Calculated properties

r2SCAN+D3(BJ) gives ZrTiSe5S (Pm) a density of 5.278 g/cm3, a mean distance to the closest neighbouring atom of 2.452 Å, a unit-cell parameter a of 5.325 Å, a b of 3.636 Å, a unit-cell parameter c of 9.276 Å and a conventional-cell β of 97.53 °.
r2SCAN meta-GGA predicts that TaZrC (P31m) has a density of 10.30 g/cm3, a mean distance to the closest neighbouring atom of 2.226 Å, a unit-cell parameter a of 5.564 Å, a unit-cell parameter c of 5.127 Å and an average of the 3 shortest interatomic distances from the Zr site of 2.318 Å.
r2SCAN meta-GGA gives Mn2Fe2PdPt (P2/m) (remark: not the ground state; doubtful: two programs disagree under PBEsol) a density of 10.24 g/cm3, a mean distance to the closest neighbouring atom of 2.611 Å and a conventional-cell β of 90.93 °.
HSE06 hybrid DFT predicts that CsNaAg2Te2 (P-3m1) has a density of 5.484 g/cm3, a mean distance to the closest neighbouring atom of 3.062 Å, a unit-cell parameter a of 4.831 Å and an average of the 12 shortest interatomic distances from the Na site of 3.311 Å.
r2SCAN meta-GGA predicts that NbMo2Pt (Ama2) has a density of 12.38 g/cm3, a mean distance to the closest neighbouring atom of 2.586 Å, a unit-cell parameter a of 5.024 Å, a b of 7.161 Å, a unit-cell parameter c of 7.154 Å and an average of the 14 shortest interatomic distances from the Nb site of 2.939 Å.
r2SCAN meta-GGA gives LaAgZn2Al (Imm2) a density of 6.550 g/cm3, a mean distance to the closest neighbouring atom of 2.719 Å, a unit-cell parameter a of 4.328 Å, a b of 4.352 Å, a unit-cell parameter c of 10.89 Å and an average of the 16 shortest interatomic distances from the La site of 3.408 Å.
DFT (PBEsol) gives ErPtBi (F-43m) (+2% biaxial strain in the (001) plane) a density of 12.59 g/cm3, a mean distance to the closest neighbouring atom of 2.904 Å, a shortest bond length from Er to its first coordination sphere of 2.904 Å, a longest Er bond length in the first coordination shell of 2.904 Å and a strain component in the direction normal to (001) of -1.650 %.
DFT (PBEsol) predicts that In6BiSbTe4 (C2/m) has a density of 7.318 g/cm3, a mean distance to the closest neighbouring atom of 3.037 Å, a unit-cell parameter a of 22.56 Å, a b of 4.334 Å, a unit-cell parameter c of 7.529 Å and a conventional-cell β of 109.4 °.
r2SCAN meta-GGA gives ZnAl2SnAs4 (I-42m) a density of 4.645 g/cm3, a mean distance to the closest neighbouring atom of 2.479 Å, a unit-cell parameter a of 5.772 Å, a unit-cell parameter c of 11.54 Å and an average of the 4 shortest interatomic distances from the Al site of 2.468 Å.
r2SCAN meta-GGA gives Pd2Pt2Ge (Pm) a density of 14.09 g/cm3, a mean distance to the closest neighbouring atom of 2.487 Å, an avg. distance from Pd to its 2 NNs of 2.490 Å and an avg. distance from Pt to its 2 NNs of 2.493 Å.
r2SCAN meta-GGA gives ScHfAl (P4/nmm) a density of 6.295 g/cm3, a mean distance to the closest neighbouring atom of 2.941 Å, a unit-cell parameter a of 4.164 Å, a unit-cell parameter c of 7.621 Å and an average of the 9 shortest interatomic distances from the Al site of 2.960 Å.
r2SCAN meta-GGA predicts that Ca2Hf3ZrIr4 (C222) has a density of 11.11 g/cm3, a mean distance to the closest neighbouring atom of 2.781 Å, a unit-cell parameter a of 6.307 Å, a b of 11.09 Å, a unit-cell parameter c of 6.308 Å and an avg. distance from Hf to its 4 NNs of 2.675 Å.